crystal & symmetry & case & theory & electron affinity [eV] & measured \\
\hline
scotlandite (lead sulfite) & - & (010) facet, slab thickness = 8.0 Å & HSE06@PBE & 3.1 & - \\
BC8 silicon & - & (001) facet, hydrogen-terminated film, 13.3 Å thick & optB86b-vdW & 4.3 & - \\
ordered Sc$_{0.5}$Al$_{0.5}$N & - & slab model of the (11$\bar{2}$0) surface, roughly 8 Å in thickness, corresponding to a {110} face of the cubic parent & HSE06 hybrid DFT & 2.5 & - \\
rutile-type silica & - & (110) facet, slab thickness = 8.8 Å & DFT-LDA & 4.5 & SiO2 (amorphous): electron affinity 0.9 eV (300 K, approximate) \\
α-gallium oxide & - & (0001) facet, slab thickness = 13.5 Å & rSCAN & 3.9 & Ga2O3 (β): electron affinity 4 eV (bulk) \\
tetragonal ordered In$_{0.75}$Ga$_{0.25}$Te & I$\bar{4}$2m & (100) facet, slab thickness = 12.4 Å & DFT (PBEsol) & 4.6 & - \\
rhombohedral ordered Cs$_{0.5}$K$_{0.5}$Br & R$\bar{3}$m & (11$\bar{2}$0) facet, slab thickness = 7.4 Å & WC & 1.7 & - \\
tetragonal Sr$_{4}$As$_{2}$O & I4/mmm & (100) facet, slab thickness = 4.9 Å & DFT (PBE) & 2.0 & - \\
SrH2 & Fm-3m & (111) surface, 6.8 Å film & HSE06@PBE & 1.8 & - \\
wurtzite indium nitride & P6$_{3}$mc & (10$\bar{1}$0) facet, slab thickness = 12.4 Å & PW91 & 4.9 & InN (P63mc): electron affinity 5.8 eV (approximate) \\
wurtzite magnesium selenide & P6$_{3}$mc & (11$\bar{2}$0) facet, slab thickness = 8.4 Å & PW91 & 3.5 & - \\
orthorhombic Hg$_{2}$GeO$_{4}$ & Fddd & atomically thin sheet, thickness 1 layer & PBE+D3 & 4.4 & - \\